Calculated properties

According to DFT-r2SCAN, tetragonal yttrium gallium germanide Y4GaGe2 in I-42d, no. 122 has an energy of formation of -0.84 eV/atom.
According to DFT-r2SCAN, cubic Y2SiI in Fd-3m, no. 227 has a density of 4.84 g/cm³, an energy above competing phases of 67 meV/atom, a cohesive energy of 4.59 eV/atom and a states at Fermi level of 0.40 per eV per atom.
At the DFT-r2SCAN level, rhombohedral Zn3(BO3)As in R3c, no. 161 shows a density of 5.08 g/cm³, an energy above competing phases of 148 meV/atom and a cohesive energy of 4.12 eV/atom.
At the DFT-HSE06 level, orthorhombic indium iodide InI in Cmcm, no. 63 shows a calculated least direct gap of 1.60 eV.